Formula  Space group  Functional  Result
TlCeCuS3  Cmcm  r²SCAN  E(VB) − E(VB−1) 0.00 eV
Zr3RuN  Cmcm, No. 63  r²SCAN  average interband ε₂ between 800 and 2500 nm 38
La3AuIn2  P4/mmm, No. 123  r²SCAN  ρλ product along the least favorable axis 20.2 ×10⁻¹⁶ Ω m²; spin polarization of the current -11 %
Hf2ZrNi9  P4/mmm, No. 123  r²SCAN  real permittivity ε′ at 633 nm 17; ε″(633 nm) 40